TaNbCSn (space group P-3m1) by DFT (r2SCAN) → density of states within about 0.2 eV of the Fermi level 0.392 states/eV per atom
Pt5Ti (space group Cmmm) by HISS → density of states within about 0.2 eV of the Fermi level 0.552 states/eV per atom
AsSiTe2Zr2 (space group P-4m2), +0.75% (001) biaxial strain by rVV10 → density of states within about 0.2 eV of the Fermi level 0.267 states/eV per atom, energy relative to the unstrained cell 1.221 meV/atom, mean in-plane stress, positive in tension 1.122 GPa
AgSeF6 (space group Fm-3m) by LDA+SOC → density of states within about 0.2 eV of the Fermi level 0.152 states/eV per atom
BiIrO6Sr2 (space group P-1), lattice fixed to that of Ba2IrBiO6 by DFT-LDA → density of states within about 0.2 eV of the Fermi level 0.621 states/eV per atom, spin polarisation near the Fermi level -25.44 %, largest spin moment on one atom 0.641 μB
AgRuScY (space group P4mm) by hybrid DFT (HSE06) → density of states within about 0.2 eV of the Fermi level 0.423 states/eV per atom, mean Fermi velocity 6.010 10⁵ m/s
Hf2Se3TaTe3 (space group P3m1), -4.5% (0001) biaxial strain by DFT (r2SCAN) (remark: doubtful) → density of states within about 0.2 eV of the Fermi level 0.410 states/eV per atom
hafnium monoboride (space group Pnma), lattice fixed to that of TiB by BEEF-vdW → density of states within about 0.2 eV of the Fermi level 0.493 states/eV per atom
Rh2CuPb (space group Fm-3m) by DFT (r2SCAN) → density of states within about 0.2 eV of the Fermi level 0.383 states/eV per atom, mean Fermi velocity 5.289 10⁵ m/s
B2 rhodium aluminide (space group Pm-3m) by WC → density of states within about 0.2 eV of the Fermi level 0.300 states/eV per atom, mean Fermi velocity 5.340 10⁵ m/s, Drude plasma energy (mean over directions) 4.924 eV, resistivity times mean free path, ρλ (mean over directions) 16.93 10⁻¹⁶ Ω m²
CaGe2IrRu (space group I-4m2), lattice fixed to that of CaCoRuGe2 by DFT (PBEsol) → density of states within about 0.2 eV of the Fermi level 0.544 states/eV per atom
AgNb3Ru4 (space group I4/mmm) by WC → density of states within about 0.2 eV of the Fermi level 0.403 states/eV per atom
AuGeZr4 (space group I422) by WC → density of states within about 0.2 eV of the Fermi level 1.185 states/eV per atom
CHfSTa (space group P-6m2) by hybrid DFT (HSE06) → density of states within about 0.2 eV of the Fermi level 0.280 states/eV per atom
Sr2AgMg (space group Amm2) by DFT (r2SCAN) → density of states within about 0.2 eV of the Fermi level 0.727 states/eV per atom, mean Fermi velocity 4.548 10⁵ m/s
IrNb3Ru4 (space group I4/mmm) by HISS → density of states within about 0.2 eV of the Fermi level 0.605 states/eV per atom